Computed values

crystal, space group, system, method, calculated widest gap near the Fermi level [eV], calculated gap between filled and empty levels [eV]
GaB4P5, Imm2, "point defect Al_B (site 1 of 2), 1 of 12 replaced", DFT (r2SCAN), 0.704, 0.704
YScInN3, P4/nmm, "point defect Vac_Y^0, supercell size: 48 atoms", DFT (r2SCAN), 0.836, 0.000
KSnF3, P21/m, "point defect Sr_K, 1 of 6 replaced", optB86b-vdW, 1.609, 0.000
NaIn2GaI4, P2/m, "point defect Na_Ga^0, supercell size: 32 atoms", GW (G0W0 from r2SCAN), 2.541, 2.541